Computed values

With LAK + Boltzmann transport with a constant mean free path, we obtain for LuRu [Pm3̄m] (DFT-r2SCAN optimised crystal structure) (remark: not checked against measurements) a three-axis average of the transverse orbital MR at a field-mean free path product of 100 T nm of 1.0 %, a three-axis average of the transverse orbital MR at a field-mean free path product of 1000 T nm of 21 %, an orbital Δρ_∥/ρ_0 averaged over three axes at Bℓ = 100 T·nm of 0.46 % and an orbital Δρ_∥/ρ_0 averaged over three axes at Bℓ = 1000 T·nm of 8.8 %. With DD-r²SCAN, we obtain for a Ti_{Al} center in aluminum nitride (AlN) (lowest-energy configuration for each charge state) (remark: not checked against measurements) an E(-1/0) - E_VBM of 5.40 eV, a pressure coefficient of the (0/-1) charge transition level with respect to the valence band edge of 18 meV/GPa and a pressure coefficient of E_C − ε(0/-1) of 26 meV/GPa. With harmonic transition-state theory on rev-vdW-DF2, we obtain for the dissociation Al(C₂H₅)(acac)* → Al(C₂H₅)* + acac* on the Al/Rh-terminated RhAl(110) surface (acac: acetylacetonate) (remark: this method missed its lab check on barriers; the surface itself rearranges; DFT didn't follow the whole path) a lg(k_fwd/s⁻¹) at 200 °C of 0.9, a lg(k_fwd/s⁻¹) at 300 °C of 3.1, a lg(k_fwd/s⁻¹) at 400 °C of 4.6 and a log10 k_b (s⁻¹ per site, unit coverages) at 300 °C of 9.3. Calculations on the exchange of a solute Ta atom with a neighboring Nb vacancy in niobium (Nb) [Im3̄m] (2.86 Å hop along (0.5, 0.5, 0.5) in fractional coordinates) with PBEsol + a wind-force scattering model (remark: the same calculation in r2SCAN missed its lab check; its sign is often wrong in transition metals) yield a K (= Z*_w·ρ, j ∥ jump direction, negative along the electron flow) of 94 micro-ohm cm. With PBE0-D3(BJ)/SMD//B3LYP-D4, we obtain for Si-O bond breaking by H2O, with assistance from NH₃, in the water-solvated Si(OSiH₃)F₂-OSiH₃ cluster model of SiO₂ (3 additional explicit H₂O, etchant at 1 mol L⁻¹, associative reaction path) (remark: this method missed its lab check) an activation free energy at 25 °C (largest rise from the reactants or any earlier minimum) of 54.5 kJ mol⁻¹ and a log10 of the pseudo-first-order Eyring rate constant per bond in s⁻¹ at 25 °C and 1 mol/L etchant of 3.2. Calculations on the abstraction TaCl₅(g) + CH₃(g) → TaCl₄(g) + CH₃Cl(g) with transition-state theory with Eckart tunneling on ωB97M-V//ωB97X-D3(BJ) (remark: not checked against measurements; strong spin-orbit coupling is left out) yield a log10(k_∞/cm³ molecule⁻¹ s⁻¹) at 100 °C of -18.9, a log10(k_∞/cm³ molecule⁻¹ s⁻¹) at 200 °C of -17.6, a log10(k_∞/cm³ molecule⁻¹ s⁻¹) at 300 °C of -16.6 and a log10(k_∞/cm³ molecule⁻¹ s⁻¹) at 400 °C of -16.0. With r²SCAN + Landauer transport, we obtain for the Σ5 (310)[001] symmetric tilt grain boundary in fluorite NiSi2 (remark: this method missed its lab check on pure metals' clean boundaries; may not be converged) a resistance–area product (RA) of 4.04 fΩ m², an average probability of electron reflection of 67.9 % and a Landauer conductance per unit cross-sectional area of 0.1682 ×10¹⁵ S/m². With r2SCAN, we obtain for a Zn atom (bonded to 5 O; to 4 O without the defect; 2.54 Å from the defect) at interstitial H (charge -1; as a hydroxyl; nearest metals Zn at 2.5 Å, Zn at 2.5 Å, Ga at 2.7 Å, In at 2.9 Å and Ga at 3.0 Å) in a-InGaZnO₄ (remark: such values missed their lab check; a learned potential made the glass; it may ionize in a larger cell; metals trap two of the electrons, and in HSE06 such forms are almost never as stable as charge +1) a ⁶⁷Zn NQCC (C_Q) of -24.1 MHz and a η (EFG) of 0.67. With harmonic transition-state theory on rev-vdW-DF2, we obtain for the surface reaction CH₃NHCH_ads → CH₃NHC_ads + H_ads on single-crystal Cu(111) (remark: this method missed its lab check on barriers) a lg(k_fwd/s⁻¹) at 200 °C of 6.2, a lg(k_fwd/s⁻¹) at 300 °C of 7.3, a lg(k_fwd/s⁻¹) at 400 °C of 8.1 and a log10 k_b (s⁻¹ per site, unit coverages) at 300 °C of 7.5. With PBEsol on r²SCAN geometries, we obtain for interstitial Al in amorphous Mo₂C (initially placed in the largest voids and relaxed, averaged over sites) (remark: the same calculation in r2SCAN missed its lab check; a learned potential made the glass; some hops end in hardly any well; other atoms move most in some hops; single hops understate the barrier to diffusion) a lowest hopping barrier (single jump) of 1.66 eV and a solution energy at the saddle point of the lowest-barrier hop, relative to bulk Al of 2.50 eV. With RPBE//rev-vdW-DF2, we obtain for SiBr₃CH₃* dissociation to SiBr₃* + CH₃* on NbSi₂(101̄2)-Si (remark: only an estimate, as no saddle converged; further bonds break past the saddle; the reactant is unbound in this method, so this means little) an E_a from the adsorbed reactant of 1.82 eV. Calculations on the Fe + Zr system (two neutral atoms in free space) (lowest-energy state found, classical scattering from the repulsive branch, Zr incident on Fe at rest, as a function of laboratory energy) with scalar-relativistic r²SCAN (remark: not checked against measurements) yield a nuclear stopping cross-section S_n(E) at E = 263 eV of 434 eV Å², a nuclear stopping cross-section S_n(E) at E = 790 eV of 860 eV Å², a nuclear stopping cross-section S_n(E) at E = 2634 eV of 1660 eV Å² and a nuclear stopping cross-section S_n(E) at E = 7901 eV of 2600 eV Å². Calculations on a freestanding 0.62-nm-thick (010)-oriented thin film of titanium disilicide (TiSi₂) [Fddd] (9-atomic-layer slab, a shortest and c longest, Si termination on both sides, each cut 0.72 Å above the next Ti plane, ordered Cl overlayer adsorbed on the top side at a coverage of 4.9 atoms nm⁻², T = 300 K, I ∥ [101̄]) with PBEsol on rescaled r²SCAN geometries (remark: not checked against measurements) yield a ballistic Landauer conductance per width of 2.61 G₀/nm, a conductance per unit cross-section in the ballistic limit of 0.329 ×10¹⁵ S/m², a ballistic conductance per area normalized to the bulk value of 0.562, a conductivity relative to bulk at the same constant relaxation time of 0.267 and a ballistic conductance normalized to the clean-film value in the same crystallographic direction of 0.719. Calculations on the gas-phase reaction AgCl(CNMe) → AgCl + CNMe (CNMe: methyl isocyanide) with r²SCAN-D4//PBE0-D3(BJ) (remark: not checked against measurements) yield a bond-breaking enthalpy at 298 K of 180.2 kJ mol⁻¹. With HSE06, we obtain for N on O's site in amorphous In-Ga-Zn oxide (In:Ga:Zn = 2:1:1) (mean over sites) (remark: a learned potential made the glass; not checked against measurements, and a related check on crystals missed) an O vacancy filling energy relative to ½N₂ (q = 0 empty, q = -1 filled, E_F at the CBM, negative if exothermic) of 0.48 eV and an O vacancy filling energy relative to ½N₂ (q = +2 empty, q = -1 filled, E_F at the CBM, negative if exothermic) of 0.39 eV. With HSE06 ΔSCF on r²SCAN+rVV10 geometries, we obtain for a surface Si atom (bonded to 3 O, and to O of the adsorbate; 1.1 Å below the adsorbate-free surface's top heavy atom) beside reacted CF3COOH (split into C2F3O2 (on Si) and H (on O)) on SiO₂ (amorphous, dried, strained and exposed Si, free OH: 1.4/nm²) (θ = 0.69 nm⁻²) (remark: its lab check passed, but had no case like this; one small patch, and a learned potential made the glass; the surface is metastable, as it has a lower form; other products may be lower) a Si 2p3/2 core-level binding energy (CLBE, from the surface's pre-adsorption vacuum level, aligned to one measured peak) of 109.87 eV and a ΔBE(Si 2p3/2) vs. the substrate peak of 1.02 eV. Calculations on WCl6 adsorbed on bare TiN(100) (coverage 0.86 per nm², intact) with r²SCAN+rVV10 (remark: at best metastable, as a reacted form is lower in r2SCAN+rVV10) yield a net atoms-in-molecules (Bader) charge on the adsorbate of -1.51 e, a change in work function on adsorption (ΔΦ) of 2.30 eV and an absolute Hirshfeld spin moment of the adsorbate of 1.93 μB. With PBEsol, we obtain for the bcc W(110)/N-terminated NaCl-type TaN(111) (7 atomic layers)/bcc W(110) stack (films in order from the bottom, supercell of 6/5/6 surface cells, strained ≤ 1.3% to match, close-packed rows of each film at 19° then 19° to those of the film below) (remark: the same calculation in r2SCAN missed its lab check; an idealized interface; a lower structure may exist) a work of adhesion between the TaN and the upper W of 3.12 J/m². With r²SCAN+rVV10, we obtain for B/Y co-substituted wurtzite AlN with cation-site fractions of 8.33% B and 8.33% Y (zero stress, one Al₄₀B₄Y₄N₄₈ special quasirandom structure (SQS), single-domain) (remark: not checked against measurements) a piezoelectric stress constant e33 of 1.72 C m⁻², a piezoelectric stress constant e31 of -0.47 C m⁻², a piezoelectric stress constant e15 of -0.33 C m⁻² and a thin-film piezoelectric stress constant e31,f (clamped) of -1.10 C m⁻². Calculations on TaCl5 adsorbed on a full inhibitor layer of butanethiol (bound by BuSH → C4H9S* + ½ H2; 5.9 per nm²), less one molecule per cell, on bare Mo(110) (1.54 nm² cell) with transition-state theory on optB88-vdW//r²SCAN+rVV10 (remark: not checked against measurements; its electronic state is in doubt; the adsorbed precursor is ionized, so this holds only at about one per cell; with estimated vibrations) yield an Arrhenius activation energy E_a,des for desorption of the intact molecule, T = 400 °C of 0.70 eV, a log10 k_des (k_des in s⁻¹) for desorption of the intact molecule at 250 °C of 9.9, a log10 k_des (k_des in s⁻¹) for desorption of the intact molecule at 400 °C of 11.5 and a log10 k_des (k_des in s⁻¹) for desorption of the intact molecule at 550 °C of 12.4. Calculations on an adsorbed ruthenium cluster of 3 atoms on clean ZrN(100) (most stable configuration found, no reaction with the surface) with r²SCAN+rVV10 (remark: this method missed its lab check; the program warned about an electronic state) yield a detachment energy of one atom to an isolated adatom of 0.76 eV. Calculations on La dopant on the Al sublattice at the (213̄0)-plane 180° domain wall in wurtzite AlN (an IDB* broken by a kink at every 2.5 cells, which steps forward by shifting these kinks along, carrying one defect of charge 0 on every 82 Å² of wall) with HSE06 on r²SCAN+rVV10 geometries (remark: not checked against measurements; a deeper place may be missing) yield a domain-wall binding energy of the defect (positive = bound) of 0.073 eV. With harmonic transition-state theory on RPBE//rev-vdW-DF2, we obtain for the reaction Rh(acac)(cod)* → Rh(CH3C(O)CHC(CH2)O)(cod)* + H* on Rh(111) precovered with 1.3 acac per nm² (1.57 nm² cell, acac: acetylacetonate, cod: 1,5-cyclooctadiene) (remark: may be too fast, as any rise to the separated fragments isn't counted; the reactant is unbound in this method, so this means little) a lg(k_fwd/s⁻¹) at 200 °C of 7.0, a lg(k_fwd/s⁻¹) at 300 °C of 8.0 and a lg(k_fwd/s⁻¹) at 400 °C of 8.7. Calculations on the aqueous cleavage of the Zn-O bond of Zn(OH)(H2O)2-OZn(OH)(H2O)2 (a cluster model of an oxide of In, Ga, Zn or Sn, such as IGZO or ITO) by water (3 further explicit waters, in pure water, hydrolysis) with ωB97M-V/SMD//B3LYP-D4 (remark: this method missed its lab check; the metal has fewer neighbors than in many solids, so may react far more easily than its film; the metal may hold too few waters; ωB97M-V's barriers on metals are below measured ones; forms with a further bridge, which can be much lower, were left out) yield a gas-phase electronic contribution to ΔG‡ at 25 °C of 35.3 kJ mol⁻¹, a ΔΔG‡_solv (continuum model, 25 °C) of -1.9 kJ mol⁻¹, a zero-point energy contribution to the Gibbs free energy of activation at 25 °C of -0.9 kJ mol⁻¹, a thermal enthalpy contribution to the Gibbs free energy of activation at 25 °C of -0.2 kJ mol⁻¹ and a −TΔS contribution to ΔG‡ at 25 °C of 1.2 kJ mol⁻¹.